Calculated properties

PBEsol gives RbY2TlS4 (P-6m2) a min. optical phonon freq. at Γ (imag. as negative) of 42.34 cm-1, an average high-frequency dielectric constant of 6.113, a lattice thermal conductivity (κ$_{xx}$ + κ$_{yy}$ + κ$_{zz}$)/3 at 300 K of 2.126 W/m-K, a lattice thermal conductivity κ$_{⊥}$ (normal to c) at 300 K of 2.752 W/m-K, a lattice thermal conductivity in the c direction at 300 K of 0.875 W/m-K and an average lattice thermal conductivity of the isotopically pure crystal at 300 K of 2.136 W/m-K.
MACE-MPA-0 (machine-learned potential) predicts that CsKOsO$_{4}$ (No. 82) (using the CsRbOsO$_{4}$ cell parameters) has a min. optical phonon freq. at Γ (imag. as negative) of 51.56 cm-1.